Crystal & Space group & Theory & Remark & net magnetic moment μ [μB per atom] \\
\hline
Ca$_{2}$RuH$_{6}$ & Fm$\bar{3}$m & r2SCAN & - & 0.00 \\
Fe$_{6}$RhGe & P4/mmm & r2SCAN & - & 2.21 \\
magnesium boron nitride (Mg$_{3}$BN$_{3}$) & P6$_{3}$/mmc & r2SCAN & - & 0.00 \\
Y$_{2}$ZnAl$_{3}$ & Fmmm & r2SCAN & - & 0.00 \\
Ca12MgZn5 & Immm & r2SCAN & - & 0.00 \\
Bi2OS2 & P4/nmm & HSE06+D3 & - & 0.00 \\
K$_{2}$SeS$_{2}$ & Cmc2$_{1}$ & r2SCAN+rVV10 & - & 0.00 \\
Li$_{8}$CeO$_{6}$ & R$\bar{3}$ & HSE06 & - & 0.00 \\
SrSmCoO4 & I4mm & r2SCAN+U & 4f moments left out & 0.00 \\
cubic lead titanate & Pm$\bar{3}$m & r2SCAN+rVV10 & - & 0.00 \\
Sc$_{4}$CoNi$_{2}$ & I4/mmm & revTPSS & the magnetic order is undecided & 0.04 \\
β-tantalum oxynitride & P2$_{1}$/c & HSE06+D3 & - & 0.00 \\
LiCoSbO4 & Imma & r2SCAN+U+rVV10 & - & 0.00 \\
Lu2PdSi3 & Pmm2 & r2SCAN & - & 0.00 \\
Li$_{2}$TaN$_{2}$F & Pmmn & optB86b-vdW & - & 0.00 \\
Zn$_{2}$GaPN$_{4}$ & I$\bar{4}$ & r2SCAN & - & 0.00 \\
Cd$_{2}$Sn$_{2}$AsP$_{3}$ & C2 & HSE06 & - & 0.00 \\
Ca$_{2}$Pd$_{6}$As$_{3}$ & P$\bar{6}$2m & r2SCAN & - & 0.00 \\
AgCu$_{2}$AsS$_{4}$ & Pmn2$_{1}$ & HSE06 & - & 0.00 \\
CaGe$_{2}$O$_{5}$ & Pbam & r2SCANh & - & 0.00 \\
Cs$_{2}$CdSnTe$_{4}$ & I$\bar{4}$2m & r2SCAN+rVV10 & - & 0.00 \\
Ba$_{3}$AlO$_{5}$ & Pnma & r2SCAN & - & 0.00 \\
NaAgAs & Imm2 & r2SCAN & - & 0.00 \\
GaAlSb$_{2}$ & I$\bar{4}$2d & HSEsol & - & 0.00 \\